Computed values

According to RPBE on r2SCAN+rVV10 geometries, free-standing monolayer 1H-MoS2 with three empty S columns encircling one ring and one adsorbed Ru atom (remark: not checked against measurements; assumes that the spin changes freely; leaving the opening costs more) has a ΔE‡ for passage through the sheet, relative to the landing site of 1.27 eV. According to rev-vdW-DF2 on r2SCAN+rVV10 geometries, one Hf atom on free-standing pristine monolayer 1H-MoS2 (remark: not checked against measurements; a trap on the path costs more to leave; assumes that the spin changes freely) has a ΔE‡ for passage through the sheet, relative to the landing site of 2.41 eV. At the RPBE on r2SCAN+rVV10 geometries level, a single Pd atom on unsupported pristine monolayer hexagonal BN at 4% equibiaxial tensile strain (remark: not checked against measurements) shows a ΔE‡ for passage through the sheet, relative to the landing site of 6.28 eV. At the HSE06+rVV10 on r2SCAN+rVV10 geometries level, a single Mn atom on unsupported monolayer hexagonal BN with a six-atom ring hole passivated by 6 H, one per rim atom (remark: not checked against measurements) shows a ΔE‡ for passage through the sheet, relative to the landing site of 1.87 eV. At the RPBE on r2SCAN+rVV10 geometries level, one Rh adatom on free-standing monolayer 1H-MoS2 with one Mo replaced by Re (remark: not checked against measurements) shows a ΔE‡ for passage through the sheet, relative to the landing site of 4.52 eV. According to r2SCAN+rVV10, a single Ni atom on unsupported pristine single-layer graphene at 4% equibiaxial tensile strain (remark: not checked against measurements) has a ΔE‡ for passage through the sheet, relative to the landing site of 4.77 eV. According to RPBE on r2SCAN+rVV10 geometries, one K atom on free-standing pristine monolayer 1H-MoS2 (remark: not checked against measurements) has a ΔE‡ for passage through the sheet, relative to the landing site of 10.91 eV. At the rev-vdW-DF2 on r2SCAN+rVV10 geometries level, a single Pt atom on freestanding monolayer h-BN with a single B vacancy whose 3 rim atoms are exchanged for O (remark: not checked against measurements) shows a ΔE‡ for passage through the sheet, relative to the landing site of 2.10 eV.